Computed values

## one Rh atom on free-standing monolayer h-BN with a single B vacancy, at 2% biaxial tension, where it lands, in a periodic sheet of 71 atoms
HSE06+rVV10 on r²SCAN+rVV10 geometries results
HOMO energy relative to the vacuum level on the atom's side: -5.93 eV
LUMO energy relative to the vacuum level on the atom's side: -2.57 eV

## single Bi atom on free-standing ML 1T-PtSe2 with a top-bottom Se vacancy pair at the shortest possible separation, as adsorbed, periodic sheet model with 46 atoms
HSE06+rVV10 on r²SCAN+rVV10 geometries results
HOMO energy relative to the vacuum level on the atom's side: -5.71 eV
LUMO energy relative to the vacuum level on the atom's side: -5.10 eV

## lone Mg atom on a substrate-free pristine 1H-MoSe2 single layer, as adsorbed, periodic sheet model with 81 atoms
HSE06+rVV10 on r²SCAN+rVV10 geometries results
HOMO energy relative to the vacuum level on the atom's side: -4.57 eV
LUMO energy relative to the vacuum level on the atom's side: -3.78 eV

## isolated Bi atom on substrate-free 1H-MoTe2 single layer with a through-thickness Te divacancy, one Te atom missing from each face at the same lateral site, as adsorbed, periodic sheet model with 61 atoms
HSE06+rVV10 on r²SCAN+rVV10 geometries results
HOMO energy relative to the vacuum level on the atom's side: -5.12 eV
LUMO energy relative to the vacuum level on the atom's side: -4.58 eV

## isolated Au atom on substrate-free 1H-WS2 single layer with a through-thickness S divacancy, one S atom missing from each face at the same lateral site, as adsorbed, periodic sheet model with 79 atoms
HSE06+rVV10 on r²SCAN+rVV10 geometries results
HOMO energy relative to the vacuum level on the atom's side: -5.01 eV
LUMO energy relative to the vacuum level on the atom's side: -4.10 eV

## single Rh atom on free-standing 1L 1H-MoS2 with one S vacancy in the upper face at ε = +4% (biaxial tension), adsorption from the upper side, 80 sheet atoms per supercell
HSE06+rVV10 on r²SCAN+rVV10 geometries results
HOMO energy relative to the vacuum level on the atom's side: -6.04 eV
LUMO energy relative to the vacuum level on the atom's side: -4.96 eV

## single Ag atom on free-standing monolayer 1H-WS2 with a V_WS6 vacancy complex (one W and its six S neighbours missing), as adsorbed, periodic sheet model with 74 atoms
HSE06+rVV10 on r²SCAN+rVV10 geometries results
HOMO energy relative to the vacuum level on the atom's side: -5.87 eV
LUMO energy relative to the vacuum level on the atom's side: -5.31 eV

## isolated Pt atom on substrate-free single-layer h-BN with a 21.8° misorientation tilt boundary of pentagons and heptagons having homonuclear N-N bonds, adsorption from the upper side, 96 sheet atoms per supercell
r²SCAN+rVV10 results
remark: the cell has a second, opposite boundary
HOMO energy relative to the vacuum level on the atom's side: -5.25 eV
LUMO energy relative to the vacuum level on the atom's side: -2.87 eV

## one Rh atom on substrate-free monolayer 1H-MoTe2 with an isolated O_Te point defect in the top Te sublayer, adsorption from the upper side, 63 sheet atoms per supercell
HSE06+rVV10 on r²SCAN+rVV10 geometries results
HOMO energy relative to the vacuum level on the atom's side: -5.09 eV
LUMO energy relative to the vacuum level on the atom's side: -4.07 eV

## Ni adatom on a free-standing 1H-MoS2 monolayer containing a single top-layer S vacancy, adsorption from the upper side, 80 sheet atoms per supercell
HSE06+rVV10 on r²SCAN+rVV10 geometries results
HOMO energy relative to the vacuum level on the atom's side: -6.28 eV
LUMO energy relative to the vacuum level on the atom's side: -4.47 eV

## one Ti atom on free-standing pristine monolayer 1H-WSe2, where it lands, in a periodic sheet of 81 atoms
HSE06+rVV10 on r²SCAN+rVV10 geometries results
HOMO energy relative to the vacuum level on the atom's side: -3.85 eV
LUMO energy relative to the vacuum level on the atom's side: -3.33 eV

## free-standing pristine monolayer 1H-MoS2, at 6% biaxial tension
r²SCAN+rVV10 results
HOMO energy relative to the vacuum level: -5.82 eV
energy of the lowest unoccupied state referenced to the vacuum level: -5.29 eV

## isolated Y atom on substrate-free 1H-MoS2 single layer with a through-thickness S divacancy, one S atom missing from each face at the same lateral site, as adsorbed, periodic sheet model with 79 atoms
HSE06+rVV10 on r²SCAN+rVV10 geometries results
HOMO energy relative to the vacuum level on the atom's side: -5.20 eV
LUMO energy relative to the vacuum level on the atom's side: -4.13 eV

## one Ag adatom on free-standing monolayer 1H-MoS2 with one Mo replaced by Nb, as adsorbed, periodic sheet model with 81 atoms
HSE06+rVV10 on r²SCAN+rVV10 geometries results
HOMO energy relative to the vacuum level on the atom's side: -5.95 eV
LUMO energy relative to the vacuum level on the atom's side: -3.86 eV

## one iron atom on an unsupported 1H-WSe2 monolayer with two neighbouring columns of selenium removed, as adsorbed, periodic sheet model with 77 atoms
r²SCAN+rVV10 results
HOMO energy relative to the vacuum level on the atom's side: -4.96 eV
LUMO energy relative to the vacuum level on the atom's side: -4.49 eV

## single Sb atom on free-standing ML 1T-HfS2 with a top-bottom S vacancy pair at the shortest possible separation, as adsorbed, periodic sheet model with 46 atoms
r²SCAN+rVV10 results
remark: the spin state depends on the k-mesh
HOMO energy relative to the vacuum level on the atom's side: -5.19 eV
LUMO energy relative to the vacuum level on the atom's side: -5.04 eV

## one Sn atom adsorbed on free-standing monolayer h-BN perforated by a six-atom (one-ring) hole, as adsorbed, periodic sheet model with 66 atoms
r²SCAN+rVV10 results
HOMO energy relative to the vacuum level on the atom's side: -5.09 eV
LUMO energy relative to the vacuum level on the atom's side: -3.60 eV

## single Ti atom on free-standing monolayer 1H-MoS2 with a V_MoS6 vacancy complex (one Mo and its six S neighbours missing), as adsorbed, periodic sheet model with 74 atoms
r²SCAN+rVV10 results
HOMO energy relative to the vacuum level on the atom's side: -5.83 eV
LUMO energy relative to the vacuum level on the atom's side: -5.68 eV

## one Cr atom on a free-standing octahedral (1T) PtSe2 monolayer missing one Se atom from its upper face, adsorption from the upper side, 47 sheet atoms per supercell
HSE06+rVV10 on r²SCAN+rVV10 geometries results
HOMO energy relative to the vacuum level on the atom's side: -5.52 eV
LUMO energy relative to the vacuum level on the atom's side: -5.07 eV

## one Na atom on free-standing monolayer h-BN with a single B vacancy, at 4% biaxial tension, where it lands, in a periodic sheet of 71 atoms
HSE06+rVV10 on r²SCAN+rVV10 geometries results
HOMO energy relative to the vacuum level on the atom's side: -5.78 eV
LUMO energy relative to the vacuum level on the atom's side: -3.73 eV

## single Mo atom on freestanding monolayer 1H-MoS2 with a top-and-bottom S pair both substituted by O, as adsorbed, periodic sheet model with 81 atoms
r²SCAN+rVV10 results
HOMO energy relative to the vacuum level on the atom's side: -4.88 eV
LUMO energy relative to the vacuum level on the atom's side: -4.16 eV

## free-standing pristine monolayer 1H-MoTe2
r²SCAN+rVV10 results
HOMO energy relative to the vacuum level: -5.07 eV
energy of the lowest unoccupied state referenced to the vacuum level: -3.90 eV

## single Mo atom on free-standing ML 1T-SnS2 with a top-bottom S vacancy pair at the shortest possible separation, as adsorbed, periodic sheet model with 46 atoms
r²SCAN+rVV10 results
HOMO energy relative to the vacuum level on the atom's side: -6.04 eV
LUMO energy relative to the vacuum level on the atom's side: -5.22 eV

## one Cd atom on free-standing monolayer 1H-WS2 with two S vacancies, one in each face and as close as they can be, where it lands, in a periodic sheet of 79 atoms
HSE06+rVV10 on r²SCAN+rVV10 geometries results
HOMO energy relative to the vacuum level on the atom's side: -5.68 eV
LUMO energy relative to the vacuum level on the atom's side: -4.39 eV